Calculated properties

1. a shorted capacitor of tetragonal (P4mm) BaTiO3 (001) between RuO2-ended SrRuO3(001) electrodes, 17 cation planes thick, ending in BaO, cubic perovskite SrRuO3 strained to fit the film, abrupt single-domain model, with Pb in place of all the outermost cations at its top interface, polarized toward the top interface, planes counted from the interface that the polarization points away from: r2SCAN+rVV10 (remark: not checked against measurements) out-of-plane polar cation-anion offset in cation plane 1 0.04 Å, out-of-plane polar cation-anion offset in cation plane 2 0.08 Å, out-of-plane polar cation-anion offset in cation plane 3 0.08 Å, out-of-plane polar cation-anion offset in cation plane 4 0.09 Å, out-of-plane polar cation-anion offset in cation plane 5 0.07 Å, out-of-plane polar cation-anion offset in cation plane 6 0.09 Å
2. tetragonal P42/nmc phase of ZrO2 with Gd (6.25% of cation sites) and Ga (6.25% of cation sites), charge-balanced by vacancies on 3.12% of the O sublattice, stress-free, one quasi-random Zr28Gd2Ga2O62 cell: GGA-PBEsol (remark: the same calculation in r2SCAN+rVV10 missed its lab check) mean static permittivity (at fixed strain) 33.3, lowest principal static permittivity (at fixed strain) 29.4, middle principal static permittivity (at fixed strain) 31.1, highest principal static permittivity (at fixed strain) 39.3
3. amorphous In-Ga-Zn oxide (In:Ga:Zn = 1:4:1), O vacancy (charge +1; the missing O was bonded to 3 Ga; nearest metals Ga at 1.8 Å, Ga at 2.0 Å, Ga at 2.2 Å, Ga at 3.1 Å and Zn at 3.1 Å): r²SCAN (remark: not checked against measurements; a learned potential made the glass; it may ionize in a larger cell; this form is never the stable one in HSE06) standard deviation of the whole ESR pattern from In, Ga and H hyperfine splittings 96.7 mT, standard deviation of the whole ESR pattern from In, Ga and H hyperfine splittings (without the nucleus that adds most) 27.3 mT, participation ratio of the spin (as a share of a cell of about 170 atoms) 0.044
4. bare W(110) surface, N atom (in C6H15NSi; bonded to 2 C and Si, and to W of the surface) of reacted SiH3(NiPr2) (split into C6H16NSi (on W) and H (on W)), coverage 0.88 per nm²: PBEsol ΔSCF on r2SCAN+rVV10 geometries (remark: its lab check passed, but had no case like this; other products may be lower) core-level N 1s binding energy (from the Fermi level, calibrated to one measured line) 398.75 eV
5. InAs, Li_In, in the growth that favours it most, with chemical potentials relative to the elements of -1.14 eV for Li and -0.72 eV for In: r2SCAN+rVV10 with HSE06 band edges + a hydrogenic model with r2SCAN's band mass (remark: not checked against measurements) formation energy with Fermi level at valence band top (charge 0) 2.07 eV, formation energy with Fermi level at valence band top (charge -1) 2.09 eV
6. ligand redistribution RuF5(g) + Si2H6(g) → RuHF4(g) + SiH3SiH2F(g): ωB97M-V//ωB97X-D3(BJ) (remark: not checked against measurements) reaction enthalpy at 298 K -211.0 kJ/mol, Gibbs energy of reaction at 100 °C and 1 bar -217.8 kJ/mol, Gibbs energy of reaction at 200 °C and 1 bar -219.3 kJ/mol, Gibbs energy of reaction at 300 °C and 1 bar -220.7 kJ/mol, Gibbs energy of reaction at 400 °C and 1 bar -222.1 kJ/mol
7. amorphous In-Ga-Zn oxide (In:Ga:Zn = 1:1:2), In atom (with a share of the trapped electrons; neighbours O at 2.18, 2.19, 2.31 and 2.32 Å; nearest metal In at 2.89 Å; 3.76 Å from the defect) at interstitial H (charge -1; as a hydroxyl; nearest metals Ga at 2.3 Å, Zn at 2.4 Å, Zn at 2.5 Å, Zn at 2.5 Å and In at 3.1 Å): r²SCAN (remark: not checked against measurements; a learned potential made the glass; it may ionize in a larger cell; metals trap two of the electrons, and in HSE06 such forms are almost never as stable as charge +1; without the cell's charged background, about 0.2 eV higher per unit of positive charge; with the core hole its sign may differ) initial-state In 1s binding-energy shift (relative to its element's mean in the defect-free film) 0.04 eV, initial-state In 1s binding-energy shift (relative to the same atom without the defect) 0.12 eV
8. Zr-doped SrTiO3 perovskite (1 Zr replacing Ti per 4 f.u.), (111) film at 0% biaxial strain, space group P1: r2SCAN+rVV10 (remark: not checked against measurements; for one orientation of the dopants) strain energy relative to the stress-free cell 1.7 meV per formula unit, mean in-plane stress (positive if tensile) 0.1 GPa
9. 180° domain boundary on (11-20) in wurtzite GaN, the armchair inversion boundary, at -4% biaxial strain across the polar axis: r2SCAN+rVV10 (remark: not checked against measurements; small changes of the gap are unreliable) theoretical band gap (of a single domain, on the supercell's k-mesh) 2.43 eV, theoretical band gap (with the walls, on the supercell's k-mesh) 2.55 eV, valence band edge relative to a single domain's -0.03 eV, conduction band edge relative to a single domain's 0.10 eV
10. monoclinic (P21/c) HfO2 with Ca on 6.25% of the cation sites and Mo on 6.25% of the cation sites, stress-free, one quasi-random Hf28Ca2Mo2O64 cell: GGA-PBEsol mean static permittivity (at fixed strain) 20.3, lowest principal static permittivity (at fixed strain) 16.4, middle principal static permittivity (at fixed strain) 21.4, highest principal static permittivity (at fixed strain) 23.0
11. adsorbed BBB on Al/Co-terminated CoAl(110): rev-vdW-DF2 (remark: this method missed its lab check) formation energy (against BH3(g) and H2(g)) -2.68 eV
12. In-Ga-Zn oxide (amorphous, 1:3:2 metal atomic ratio), O atom (bonded to 1 Ga and 2 Zn; 3.77 Å from the defect) at an O vacancy holding two H (charge +2; as one H on metal and a hydroxyl; the missing O was bonded to 2 Ga and 1 Zn; nearest metals Ga at 1.9 Å, Ga at 2.0 Å, Zn at 2.9 Å, Ga at 3.3 Å and Ga at 3.3 Å): LAK on r2SCAN geometries (remark: such values missed their lab check; a learned potential made the glass) quadrupole coupling C_Q of ¹⁷O 4.66 MHz
13. alpha-quartz SiO2 (P3221, #154), Vac_O-Vac_O complex, charge +1, spin 1/2, about C1 symmetry, nucleus: O with 2 Si at 1.61 to 1.64 Å, 1.64 Å from the atom with the most spin, the higher in isotropic coupling's size of 2 such: r2SCAN on HSE06 geometries (remark: this charge is never the stable one; in a test radical the isotropic part was over 25% off the all-electron value) isotropic ¹⁷O hyperfine coupling a -59.1 MHz, axial ¹⁷O hyperfine coupling b (A∥ = a + 2b) -7.64 MHz
14. breaking of the silicon–silicon bond in Si(GeH3)(SiH3)(OH)-SiH3 (a molecular model of SiGe) by the HF2⁻ ion in water, 3 further explicit waters, etchant at 1 mol/L, associative path: ωB97M-V/SMD//B3LYP-D4 (remark: this method missed its lab check; rough, as its top isn't a saddle) gas-phase electronic part of the Gibbs energy barrier at 25 °C -81.5 kJ/mol, continuum solvation part of the Gibbs energy barrier at 25 °C 89.2 kJ/mol, zero-point part of the Gibbs energy barrier at 25 °C 5.2 kJ/mol, thermal enthalpy part of the Gibbs energy barrier at 25 °C -1.6 kJ/mol, entropic (-TΔS) part of the Gibbs energy barrier at 25 °C 59.0 kJ/mol
15. clean C54 TiSi2(001) surface, Al atom (bonded to O and 2 C, and to Si and 2 Ti of the surface) of intact adsorbed AlMe2(OiPr), coverage 0.64 per nm²: r2SCAN on r2SCAN+rVV10 geometries (remark: the thin slab distorts; the surface is metastable, as it has a lower form; a bond of the surface opens) Bader charge of Al (ground state) 2.19 e, Bader charge of Al (with the core hole, counting its charge) 1.61 e, adsorbate's gain of Bader electrons with the core hole (which overstates the charge transfer) 1.25
16. the reaction HCl* → Cl* + H* on Al-terminated θ-CuAl2(001) precovered with 5.5 Cl per nm², 1.46 nm² cell: harmonic transition-state theory on r2SCAN+rVV10//rev-vdW-DF2 (remark: the same calculation in rev-vdW-DF2 missed its lab check on clean surfaces' barriers; any barrier to entering the layer is left out) log10 of the reaction probability per collision from the gas (300 °C, if the layer doesn't block it) -4.1
17. clean monoclinic ZrO2(-111), ordered monolayer of the thiol C6H6S (R-SH → RS* + H*, R = phenyl, H* on a surface anion), 4.51 molecules per nm², 2 per cell: rev-vdW-DF2 (remark: protons moved, so the layer isn't quite the equation's product) mean number of bonds to the surface 1 per molecule, mean bond length from the molecule's S to the surface's Zr 2.71 Å
18. In-Ga-Zn oxide (amorphous, 4:2:3 metal atomic ratio), Zn atom (bonded to 4 O; 3.29 Å from the defect) at an O vacancy (charge 0; the missing O was bonded to 1 In and 2 Ga; nearest metals Ga at 1.5 Å, In at 1.7 Å, Ga at 2.9 Å, In at 3.0 Å and Zn at 3.2 Å): r²SCAN (remark: such values missed their lab check; a learned potential made the glass) quadrupole coupling C_Q of ⁶⁷Zn -29.1 MHz, field-gradient asymmetry η 0.73
19. surface reaction Rh(CH2CHCH2)2(a) → Rh(CH2CHCH2)(a) + CH2CHCH2(a) on Si-terminated MnP-structured RhSi(011) (axes b < a < c): harmonic transition-state theory on optB88-vdW//rev-vdW-DF2 (remark: the same calculation in rev-vdW-DF2 missed its lab check on barriers) log10 of the forward rate constant in s⁻¹ (200 °C) 9.3, log10 of the forward rate constant in s⁻¹ (300 °C) 10.1, log10 of the forward rate constant in s⁻¹ (400 °C) 10.6, log10 of the backward rate constant in s⁻¹ (300 °C, per site at unit coverages) 4.3
20. Cl-covered Si(001)-2×1, with one Ge atom just under the site, reaction H2(g) + Cl* → H* + HCl(g) (exchange with a surface group; the two bonds swap partners) at a surface Si atom, 2.36 nm² cell: HSE06-D3(BJ)//r2SCAN+rVV10 (remark: not checked against measurements) adsorption energy before reaction (negative if bound) -0.05 eV, reaction energy (from the separated reactants to the separated products) 0.76 eV, reaction energy (from the separated reactants to the adsorbed products, before desorption) 0.58 eV, desorption energy of the gaseous product 0.18 eV
21. a-HfO2 with an OH site density of 6.7 sites/nm², reaction O-H* + Ru(EtCp)2 → O-Ru(EtCp)* + EtCpH (Ru(EtCp)2 = bis(ethylcyclopentadienyl)ruthenium) at a full inhibitor layer of butylphosphonic acid (bound by BuPO3H2 + OH* → PC4H10O3* + H2O; 3.3 per nm²), less one molecule per cell,, 1.19 nm² cell, gas at 10 Pa: transition-state theory on rev-vdW-DF2//r2SCAN+rVV10 (remark: not checked against measurements; an unconfirmed saddle; one patch of a glass that a learned potential made; with estimated vibrations) Arrhenius activation energy of the reaction from the adsorbed state (250 °C) 2.02 eV, log10 of the rate constant of the reaction from the adsorbed state in s⁻¹ (250 °C) -7.3, log10 of the reverse rate constant in s⁻¹ (250 °C) 12.7, log10 of the reaction probability per collision (250 °C) -14.3
22. dissociation of an isolated BH(CO) molecule into B(CO) and H⁻ upon capture of a free electron: CCSD(T)//ωB97X-D3(BJ) (remark: not checked against measurements) thermochemical threshold energy at 0 K 3.63 eV
23. BHBr2/Mo(321) adsorption system: rev-vdW-DF2 shortest bond from adsorbate Br to surface Mo 2.69 Å, shortest bond from adsorbate B to surface Mo 2.29 Å, shortest bond from adsorbate H to surface Mo 2.01 Å, longest Br-B bond length within the adsorbate 2.15 Å, B-H bond length within the adsorbate 1.27 Å
24. Ni2B (I4/mcm, #140): r²SCAN (remark: not checked against measurements) Fermi surface area summed over both spins 39.5 Å⁻², mean Fermi velocity 4.07 ×10⁵ m/s, density of states at the Fermi level 0.570 states/(eV atom)
25. ionizing collision of an electron with a free IrI4 molecule producing IrI3 + I⁺ + 2e: PBE0-D3(BJ)//ωB97X-D3(BJ) (remark: not checked against measurements; includes a large, rough spin-orbit shift; a ground state's spin is unsure) thermochemical threshold energy at 0 K 12.43 eV
26. gas-phase dissociation Ti(NH2)(NMe2)⁻ → Ti(NH2) + NMe2⁻: ωB97M-V//ωB97X-D3(BJ) (remark: not checked against measurements) dissociation energy at 0 K 3.40 eV
27. glassy InGaZnO4, reaction In-O + H2O → In-OH + H-O of one molecule with one In-O bond, at one 2.12 Å bond picked for a low transition state, with the attacked In bonded to 6 O, and the leaving O to 1 Zn and 2 In at angles of 116° and 138° to the bond: r2SCAN+rVV10 (remark: a learned potential made the glass; other bonds change too; the attacked bond doesn't fully break) zero-point correction to the transition-state energy (relative to the free gas and the empty glass) 0.01 eV, zero-point correction to the reaction energy (from the free gas and the empty glass) 0.12 eV
28. Si(100)-(2×1), with one H on each dimer atom, reaction Si-H* + SiMe3(NMe2) → Si-NMe2* + SiHMe3 (SiMe3(NMe2) = (dimethylamino)trimethylsilane), 1.18 nm² cell: HSE06-D3(BJ)//r2SCAN+rVV10 (remark: not checked against measurements) reaction energy (from the separated reactants to the adsorbed products) -0.43 eV, reaction energy (from the separated reactants to the separated products) -0.10 eV, desorption energy of the gaseous product 0.34 eV
29. Sr in place of Al at the 180° domain wall on (10-10) in wurtzite AlN, the zigzag inversion boundary IDB*, charge -1, one defect per 93 Å² of wall: r2SCAN+rVV10 (remark: not checked against measurements; a deeper place may be missing; uncorrected for its images' field, which can attract the wall) binding energy to the wall (positive if they attract) 0.095 eV
30. In-Zn-O in the amorphous phase (In:Zn at. ratio 2:1), O atom (bonded to 3 In; 1.96 Å from the defect) at an O vacancy (charge +2; the missing O was bonded to 3 In; nearest metals In at 2.2 Å, In at 2.2 Å, In at 2.8 Å, In at 3.3 Å and In at 3.6 Å): r²SCAN (remark: not checked against measurements; a learned potential made the glass; includes a lasting rearrangement of the glass; without the cell's charged background, about 0.2 eV higher per unit of positive charge; with the core hole its sign may differ) initial-state O 1s binding-energy shift (relative to its element's mean in the defect-free film) 0.05 eV, initial-state O 1s binding-energy shift (relative to the same atom without the defect) 0.47 eV
31. gaseous MoOCl(OiPr), name: chloro(isopropoxo)oxomolybdenum: ωB97X-D3(BJ) zero-point energy 2.800 eV
32. gas-phase dissociative ionization e⁻ + Ti(vinyl)Cl3 → Ti(vinyl)Cl2 + Cl⁺ + 2 e⁻: r2SCAN-D4//ωB97X-D3(BJ) (remark: not checked against measurements) thermochemical threshold energy at 0 K 17.29 eV